DFT results

At the r2SCAN+rVV10 level, Fd-3m ZrMo2(100) on Fm-3m MgSe(100) (remark: this method failed a lab check: work of separation) shows a work of separation of 2.13 J m⁻².
At the r2SCAN+rVV10 level, the P6/mmm SrPd5(10-10)/I-42m Cu2ZnGeSe4(001) interface (remark: this method failed a lab check: work of separation) shows a work of separation of 1.58 J m⁻².
According to hybrid DFT (HSE06), N in place of C at the interface of Ti(0001) on 4H-SiC(0001) (3.05×10¹⁴ per cm²) (remark: the reference site may not be converged; an idealized interface; the same calculation in r2SCAN failed its lab check on Si and Ge) has an energy change on moving the dopant from bulk 4H-SiC to the interface of -0.95 eV.
At the r2SCAN+rVV10 level, the R-3 SbI3(0001)/C2/c LuNbO4(22-1) interface shows a work of separation of 0.48 J m⁻², a shortest nearest-neighbour distance across the interface of 1.95 angstrom and an interface dipole of 0.21 eV.
At the r2SCAN with HSE06 band edges level, LaPt5 on 6H-SiC(0001) (remark: this method failed its lab check) shows a Schottky barrier to the conduction band of 1.47 eV and a Schottky barrier to the valence band of 1.44 eV.
According to r2SCAN+rVV10, the Cu(111)–W2B(101) interface has a work of separation of 3.96 J m⁻², a W_adh (upper limit 2 × metal surface energy) of 3.71 J m⁻², an equilibrium wetting angle θ_eq of 0 ° and a vertical distance across the interface of 1.72 angstrom.
At the r2SCAN+rVV10 level, the P21/m MoTe2(001)/Fm-3m Mg2Sn(111) interface (remark: this method failed a lab check: work of separation) shows a work of separation of 0.57 J m⁻².
According to r2SCAN with HSE06 band edges, Ag3Sn on an InAlAs2(110) substrate (remark: this method failed its lab check) has a Schottky barrier to the conduction band of 0.71 eV and a Schottky barrier to the valence band of 0.65 eV.
At the r2SCAN+rVV10 with HSE06 band edges level, the Pnma PtSi(011)/Cmc21 BaMgF4(010) interface (remark: this method failed a lab check: a barrier's change between two metals on one substrate) shows a Schottky barrier to the conduction band of 2.54 eV and a Schottky barrier to the valence band of 6.93 eV.
According to r2SCAN with hybrid band edges, amorphous AlScO3 on top of GaN (remark: a learned potential made the glass) has a VBO (barrier for holes) of 1.25 eV.
At the r2SCAN with hybrid band edges level, amorphous Al2Mg2O5 on top of Si3Ge (remark: a learned potential made the glass; this method failed its lab check) shows a CBO (barrier for electrons) of 1.688 eV and a VBO (barrier for holes) of 3.988 eV.
At the HSE06 + SOC level, an InxAl1−xN (x = 0.25)/In0.0625Al0.375Ga0.5625N heterostructure on GaN(0001) (remark: this method failed a lab check: barrier for holes) shows a valence band offset of the first layer with respect to the second layer of -0.028 eV.
According to HSE06 + SOC, AlP0.8125Sb0.1875/In0.4375Al0.5625P on GaAs(001) has a conduction band offset of the second layer with respect to the first layer of 0.259 eV, a valence band offset of the first layer with respect to the second layer of 0.396 eV, a calculated band gap of the first layer of 1.522 eV and a calculated band gap of the second layer of 2.177 eV.
At the r2SCAN+rVV10 with HSE06 band edges level, the P4/mmm TiAl(110)/P-4m2 AlInAs2(100) [zincblende (110)] interface (remark: this method failed a lab check: a barrier's change between two metals on one substrate) shows a Schottky barrier to the conduction band of 0.33 eV and a Schottky barrier to the valence band of 1.07 eV.
At the r2SCAN+rVV10 with HSE06 band edges level, the Cmcm LaRh(010)/I-42d ZnGeAs2(100) interface (remark: this method failed a lab check: a barrier's change between two metals on one substrate) shows a Schottky barrier to the conduction band of 0.32 eV and a Schottky barrier to the valence band of 0.70 eV.
According to hybrid DFT (HSE06), O as an interstitial at the interface of CoSi2(111) on Si(111), type B (1.95×10¹⁴ per cm²) (remark: an idealized interface; the same calculation in r2SCAN failed its lab check) has an n-type Schottky barrier height of 0.64 eV and a p-type Schottky barrier height of 0.52 eV.